Calculated properties

Formula & Space group & Case & Functional & Result \\
\hline
Mn4Co8Zn3In & Pm-3m & - & DFT-LDA & spin-orbit-induced magnetic anisotropy energy (positive for an easy axis) 0.000 meV/atom; volumetric magnetocrystalline anisotropy K$_{mc}$ (positive for easy axis, negative for easy plane) 0.000 MJ/m³; orbital magnetic moment of the most magnetic element 0.019 Bohr magnetons; alloy formation enthalpy from the Fm$\bar{3}$m parent compounds MnCo$_2$Zn and MnCo$_2$In 13.34 meV/atom; ν$_{VRH}$ 0.346 \\
Y4RuPt3 & P4/mmm & neutral Pt vacancy (site 2 of 2), 32-atom cell, from the pure elements & r2SCAN meta-GGA & E$_f$ 2.39 eV \\